Calculated properties

α-cristobalite SiO2(101) with 4.9 single silanols per nm², C atom (in C7H17HfN2O2; bonded to 3 H and N; one of 2 alike) of the adsorbed product of the step O-Hf(NEtMe)3* + HCOOH → O-Hf(NEtMe)2(O2CH)* + HNEtMe (earlier: Hf(NEtMe)4 binds at O-H and loses NEtMe as HNEtMe), coverage 0.61 per nm²
functional: PBEsol ΔSCF on r2SCAN+rVV10 geometries
remark: its lab check passed, but had no case like this; the product may have lower forms
core-level C 1s binding energy (from the vacuum level of the adsorbate-free surface, calibrated to one measured line): 290.74 eV

dissociative attachment of an electron to the isolated 1:1 tetrahydrofuran adduct of YCl3 to give the YCl3⁻ anion and free THF, thf: tetrahydrofuran
functional: B2GP-PLYP-D3(BJ)//ωB97X-D3(BJ)
remark: not checked against measurements
thermochemical threshold energy at 0 K: 0.18 eV

cubic ruthenium monoaluminide [Pm-3m], self-supporting film (orientation (111), thickness 1.12 nm), thickness 13 atomic layers, two Al-terminated surfaces, plus an ordered top-side O adlayer, areal density 6.5 at./nm², T = 300 K, I ∥ [1-21]
functional: RPBE on rescaled r2SCAN geometries
remark: not checked against measurements
ballistic conductance per width: 7.83 G₀/nm
ballistic conductance per cross-sectional area: 0.535 ×10¹⁵ S/m²
ratio to the bulk's ballistic conductance per area: 0.402
ratio to the bulk's conductivity (at the same constant relaxation time): 0.147
ratio to the clean film's ballistic conductance (along the same crystal direction): 0.778

the gas-phase protolysis Hf(NH2)2Cl2 + NH3 → Hf(NH2)3Cl + HCl
functional: PW6B95-D3(BJ)//ωB97X-D3(BJ)
remark: the same calculation in ωB97M-V missed its lab check on transition metals' reaction enthalpies
reaction enthalpy at 298 K: 95.8 kJ/mol

bare rhodium (111) substrate, band of the bend of CH bonded to two C and Co (mixed with the C-C stretch of CH bonded to two C and Co; the highest in wavenumber of 6 such; 2 modes per cell) at the reacting site after the step CoCp(CO)2 → Co(C5H5)(CO)* + CO*, 1.0 nm² supercell
functional: r2SCAN+rVV10
remark: not checked against measurements; the product may have lower forms
infrared intensity (per cell, field normal to the surface): 0.3 km/mol

amorphous InGaZnO4 (cooled at 270 K/ps), Zn atom (with a share of the trapped electrons; neighbours O at 2.01, 2.02 and 2.26 Å; nearest metal Zn at 2.84 Å; 1.58 Å from the defect) at an O vacancy with one H 2.3 Å away (charge -1; as H on metal; the missing O was bonded to 2 In and 2 Zn; the metals nearest to the vacant site are Zn at 1.6 Å, In at 1.8 Å, Zn at 1.9 Å, In at 2.3 Å and Ga at 3.4 Å)
functional: HSE06 ΔSCF on r2SCAN geometries
remark: not checked against measurements; a learned potential made the glass; it may ionize in a larger cell; metals trap two of the electrons, and in HSE06 such forms are almost never as stable as charge +1; without the cell's charged background, about 0.2 eV higher per unit of positive charge
core-level Zn 2p binding-energy shift (relative to its element's mean in the defect-free film): -0.01 eV

hexagonal titanium carbosilicide [P63/mmc], manganese incorporated on the titanium sublattice, lowest-energy inequivalent site
functional: PBEsol on r2SCAN geometries
magnetic moment of Mn: 1.72 μB

initially bare TiN(100), with N replaced by 3 Cl at 2.8 per nm², recoil ejection of TiCl4 from the surface, collective outward surface-normal recoil of 8.415 eV on TiCl4 with its co-shared ligands, 1 Ti-N and 4 Cl-Ti substrate bonds, Ti 0.48 Å below the highest atom, 0.71 nm² cell, 0 K, one trajectory
functional: r2SCAN molecular dynamics
force pulling the TiCl4 back (at 19.22 fs): 5.13 eV/Å
force pulling the TiCl4 back (at 41.68 fs): 3.59 eV/Å
force pulling the TiCl4 back (at 66.94 fs): 2.63 eV/Å
force pulling the TiCl4 back (at 100.62 fs): 1.05 eV/Å
force pulling the TiCl4 back (at 139.92 fs): 0.40 eV/Å

hydroxylated anatase TiO2(001) at a terminal OH coverage of 4.7 nm⁻², F atom (bonded to Ti of the surface) of intact adsorbed ClF3, surface coverage 0.78 nm⁻²
functional: PBEsol ΔSCF on r2SCAN+rVV10 geometries
remark: its lab check passed, but had no case like this; the real surface's full reconstruction is left out; partly dissociated, with a bond stretched by over 18%
core-level F 1s binding energy (from the vacuum level of the adsorbate-free surface, calibrated to one measured line): 689.80 eV

layer of adsorbed CHC on the Al/Cu-terminated (101) facet of θ-CuAl2, 1.41 nm² surface supercell
functional: rev-vdW-DF2
remark: not checked against measurements; the surface itself rearranges; lies above a mixture of thinner and denser layers in rev-vdW-DF2
mean formation energy per adsorbate (7.1 per nm², against CH4(g) and H2(g)): 3.47 eV
mean formation energy per adsorbate (9.9 per nm², against CH4(g) and H2(g)): 3.71 eV

ferroelectric orthorhombic hafnium(IV) oxide, indium incorporated on the hafnium sublattice, charge -2, spin 1/2, about C1 symmetry, nucleus: O with 3 Hf at 2.08 to 2.17 Å, 2.53 Å from the atom with the most spin
functional: PBEsol on HSE06 geometries
remark: this charge is never the stable one; the electron may be partly the host's own; the sign means little, as η is near 1
quadrupole coupling eQVzz/h of ¹⁷O: -1.30 MHz

HfZrO4 [Pc], W on Hf's site next to interstitial H, net spin 2 μB at charge -1 and 1 μB at charge -2, in a metastable form at charge -2
functional: HSE06
remark: such barriers missed their lab check, and real ones can be far lower
classical capture barrier from the configuration-coordinate curves (electron capture at charge -1): 0.02 eV
Marcus capture barrier (electron capture at charge -1): 0.02 eV

insertion SiHCl3(g) + GeH2(g) → GeH2ClSiHCl2(g)
functional: r2SCAN-D4//ωB97X-D3(BJ)
remark: the same calculation in ωB97M-V missed its lab check on activation energies
activation enthalpy at 298 K (from separated reactants, singlet path): -10.8 kJ/mol

OH⁻ attack on the Si-Si bond of SiF3-SiH2CH3 in aqueous solution (carbon-doped silicon cluster model), with 3 extra explicit water molecules and 1 M etchant, via an associative route
functional: LC-ωPBE-D3(BJ)/SMD//B3LYP-D4
remark: this method missed its lab check
Gibbs energy of the first transition state relative to the separated reactants (Si-O forms and 2 H transfers, 25 °C): 41.1 kJ/mol
Gibbs energy of the first intermediate relative to the separated reactants (adduct, 25 °C): -59.7 kJ/mol
Gibbs energy of the second transition state relative to the separated reactants (Si-Si breaks, 25 °C): 55.8 kJ/mol
Gibbs energy of the second intermediate relative to the separated reactants (with the bond broken and a new group on the center, 25 °C): 41.0 kJ/mol
Gibbs energy of the third transition state relative to the separated reactants (2 H transfers, 25 °C): 44.5 kJ/mol
Gibbs energy of the product complex relative to the separated reactants (25 °C): -163.5 kJ/mol

cubic ordered AlSb0.125As0.875 [F-43m], rhodium incorporated on the aluminum sublattice, ordered alloy, 16e, local environment 3As+1Sb, average bond 2.49 Å
functional: HSE06
zero phonon line (hole capture at charge -1): 1.13 eV
relaxation energy (hole capture at charge -1): 0.16 eV
mean phonon energy (hole capture at charge -1): 34 meV
lower bound on the Huang Rhys factor (hole capture at charge -1): 4.7
classical barrier to nonradiative capture (hole capture at charge -1): 1.49 eV
emission peak if radiative (hole capture at charge -1): 0.97 eV

gas-phase dissociative ionization e⁻ + SbH2(NMe2) → SbH2 + NMe2⁺ (rearranged) + 2 e⁻
functional: CCSD(T)//ωB97X-D3(BJ)
remark: not checked against measurements
thermochemical threshold energy at 0 K: 7.81 eV

wurtzite aluminium nitride [P63mc], complex formed by titanium incorporated on the aluminum sublattice and magnesium incorporated on the aluminum sublattice, charge +1, spin 1/2, about Cs symmetry, nucleus: Al with 4 N at 1.87 to 1.91 Å, 1.91 Å from the atom with the most spin, mean of 2 alike
functional: r2SCAN on HSE06 geometries
remark: the isotropic part lacks core polarization
isotropic ²⁷Al hyperfine coupling a: -22.5 MHz
axial ²⁷Al hyperfine coupling b (A∥ = a + 2b): 0.64 MHz

a-Ga-Zn-O (cation ratio Ga:Zn = 1:5), Zn atom (bonded to 4 O at 1.95 to 2.00 Å), undefected host, quenched structure no. 7
functional: r2SCAN with semicore states
remark: such values missed their lab check; a learned potential made the glass
quadrupole coupling C_Q of ⁶⁷Zn: -15.6 MHz

In-Ga-Zn oxide (amorphous, 3:2:1 metal atomic ratio), In atom (bonded to 6 O at 2.08 to 2.28 Å), undefected host, quenched structure no. 8
functional: LAK on r2SCAN geometries
remark: such values missed their lab check, which had only other elements; a learned potential made the glass
quadrupole coupling C_Q of ¹¹⁵In: 198 MHz

cubic Y2O3 [Ia-3], Sn on Y's site, on the Y site with 6 O neighbours at a mean 2.28 Å, net spin 1 μB at charge 0 and 0 μB at charge -1
functional: r2SCAN
remark: one charge is never the lowest (negative U); such barriers missed their lab check, and real ones can be far lower
classical capture barrier from the configuration-coordinate curves (electron capture at charge 0): 0.08 eV
Marcus capture barrier (electron capture at charge 0): 0.05 eV

diamond-cubic germanium, boron at an interstitial site, defects of charge -1, ignoring scattering from mobile carriers
functional: HSE06 (partly with r2SCAN force constants) + T-matrix and Boltzmann transport
remark: the same calculation in r2SCAN missed its lab check on dopants that give free carriers; rough, as its electronic state depends on the k-points
threshold defect concentration (lowering the lattice thermal conductivity at 300 K by 10%): 5.3e+18 cm⁻³
threshold defect concentration (lowering the lattice thermal conductivity at 300 K by 50%): 8.6e+19 cm⁻³

In-Ga-Zn oxide (amorphous, 4:1:1 metal atomic ratio), In atom (bonded to 4 O; to 5 O without the defect; 3.33 Å from the defect) at interstitial H (charge -1; as a hydroxyl; nearest metals In at 2.5 Å, In at 2.7 Å, In at 2.8 Å, In at 3.2 Å and In at 3.3 Å)
functional: r2SCAN
remark: not checked against measurements; a learned potential made the glass; metals trap two of the electrons, and in HSE06 such forms are almost never as stable as charge +1; includes a lasting rearrangement of the glass; without the cell's charged background, about 0.2 eV higher per unit of positive charge; with the core hole its sign may differ
initial-state In 1s binding-energy shift (relative to its element's mean in the defect-free film): 0.53 eV
initial-state In 1s binding-energy shift (relative to the same atom without the defect): 0.69 eV

Br-doped CdTe (F-43m, 2.3×10²⁰ cm⁻³, 1.56% of Te sites substituted), ordered doping with neutral centers, lattice parameters constrained to undoped r2SCAN+rVV10 values, excluding spin-orbit coupling
functional: r2SCAN
remark: not checked against measurements
band velocity relative to the undoped band's (corrected for the array's band folding, at the Fermi surface): 0.97
spectral weight kept by the unfolded band (at the Fermi surface): 88 %
share of the band on Br (at the Fermi surface): 1.5 %
share of the band on the replaced atom before doping (at the Fermi surface): 0.9 %

W2N [I41/amd], Bi on W's site
functional: optB86b-vdW on r2SCAN geometries
remark: not checked against measurements; the host's order may not be its lowest
solution energy (against bulk Bi and bulk W): 3.85 eV

cubic diamond (carbon), complex formed by substitutional tin and substitutional magnesium, net charge +2, S = 1 spin state, roughly trigonal (C_3v)
functional: PBEsol on HSE06 geometries
remark: probably depends on the cell's size
net spin on all the C atoms: 1.93 electrons
net spin on all the Mg atoms: 0.03 electrons
net spin on all the Sn atoms: 0.04 electrons

amorphous Ga2O3, O atom (bonded to 3 Ga; 3.08 Å from the defect) (the higher in coupling of 2 such) at interstitial H (charge -1; as a hydroxyl; nearest metals Ga at 2.4 Å, Ga at 2.6 Å, Ga at 2.6 Å, Ga at 2.7 Å and Ga at 2.8 Å)
functional: HSE06 on r2SCAN geometries
remark: such values missed their lab check; a learned potential made the glass; metals trap two of the electrons; includes a lasting rearrangement of the glass
quadrupole coupling C_Q of ¹⁷O: 4.50 MHz

sapphire (aluminum(III) oxide), complex formed by silicon incorporated on the aluminum sublattice and hafnium incorporated on the aluminum sublattice, charge -1, spin 1/2, about C3 symmetry, nucleus: Al with 6 O at 1.78 to 1.99 Å, 3.0 Å from the atom with the most spin, mean of 3 alike
functional: HSE06
remark: this charge is never the stable one; the isotropic part lacks core polarization
isotropic ²⁷Al hyperfine coupling a: 9.25 MHz
axial ²⁷Al hyperfine coupling b (A∥ = a + 2b): 0.69 MHz

gaseous WO3, name: tungsten trioxide
functional: binary-encounter-Bethe (BEB) theory on G0W0 levels//ωB97X-D3(BJ)
remark: not checked against measurements
total electron-impact ionization cross section at 100 eV: 9.41 Å²
total electron-impact ionization cross section at 200 eV: 8.03 Å²
total electron-impact ionization cross section at 500 eV: 5.01 Å²
total electron-impact ionization cross section at 1000 eV: 3.12 Å²

Si(100)-(2×1), with one Cl on each dimer atom, etch step (*Si)GeCl3 + *Si-Cl → *Si-*Si + GeCl4(g), where the two that stay were already bonded before the step (GeCl4 leaving, with a neighbour's Cl; once the site has reacted with 2 Cl2; Ge in place of the reacting Si atom), 1.18 nm² cell
functional: rev-vdW-DF2//r2SCAN+rVV10
remark: r2SCAN+rVV10 missed its lab check on barriers; includes the strain of a crowded layer
reverse barrier (from the adsorbed products): 0.45 eV

POF3(a) → PF3(a) + O(a) on the Pt(111) facet
functional: harmonic transition-state theory on RPBE//rev-vdW-DF2
remark: the barrier may be too low, as DFT didn't follow the whole path
log10 of the backward rate constant in s⁻¹ (300 °C, per site at unit coverages): 6.4
log10 of the reaction probability per collision from the gas (300 °C): -16.3

adsorbate-free Al(111) surface, ordered monolayer of the carboxylic acid C8H8O2 (R-COOH → RCOO* + ½ H2, R = benzyl), molecular coverage 3.63 nm⁻², 1 per periodic cell
functional: optB88-vdW on rev-vdW-DF2 geometries
remark: not checked against measurements; a thicker slab binds a little more weakly
reaction energy per molecule (from the uncoated surface and the gas, negative if favourable): -2.61 eV

a-In-Ga-O (cation ratio In:Ga = 1:1), O atom (of a hydroxyl; neighbours In at 2.11 Å (which has 5 O), In at 2.12 Å (6 O); H at 0.973 Å; 0.97 Å from the defect) at interstitial H (charge +1; as a hydroxyl; nearest metals In at 2.7 Å, In at 2.7 Å, In at 2.8 Å, Ga at 3.0 Å and Ga at 3.4 Å)
functional: HSE06 on r2SCAN geometries
remark: such values missed their lab check; a learned potential made the glass; the sign means little, as η is near 1
quadrupole coupling C_Q of ¹⁷O: -5.69 MHz
field-gradient asymmetry η: 0.96